First-principles data

AlTiNbO6 (Cmmm); DFT (r2SCAN); formation energy from the elements: -3.13 eV/atom
monoclinic SrB2S4 (#14); DFT (r2SCAN); formation energy from the elements: -1.10 eV/atom
monoclinic Nb2Ta7NaC9 (#10), He interstitial defect (He_i); DFT (r2SCAN); binding energy Eb of one inserted He atom: -2.09 eV; volume change on inserting one He atom: 4.6 Å³; ΔM_tot of the cell on adding one He atom: 0.00 μ_B
orthorhombic Re7Zr2N14 (#63), neutral vacant N site (Va_N), N-rich; DFT (r2SCAN); energy of formation: 0.77 eV
Ni6PtO8 (Fm-3m); r2SCAN+U; shear elastic modulus: 86 GPa; elastic modulus (E): 223 GPa
triclinic W3O11PF (#1); HSE06+D3; cell volume per atom: 13.6 Å3/atom
Ga2ThI6 (P21/c), Te on I's site; the study of a defect in DD-RSH-CAM (with r2SCAN+rVV10's lattice and size correction); EC − ED (DD-RSH-CAM): 2.16 eV; defect acceptor ionization energy EA − EV from DD-RSH-CAM: 1.29 eV; DD-RSH-CAM energy separation between the deepest defect level and the nearer of the VBM and CBM: 1.29 eV
CuPt-type GaInP2; DFT (r2SCAN); formation energy from the elements: -0.41 eV/atom
(2-1-12)-oriented trigonal Sc2Ni6O9 surface (#162); r2SCAN+U; ionisation energy: 5.16 eV
(210)-oriented cubic FeZrSb surface (#216); DFT (r2SCAN); surface energy σ: 1.56 J/m2
(10-1)-oriented monoclinic Co2TiScSi2 surface (#14); DFT (r2SCAN); surface energy σ: 2.12 J/m2
monoclinic Al2Ag2Te3Se (#5); DD-RSH-CAM with spin-orbit coupling; computed E_gap: 2.31 eV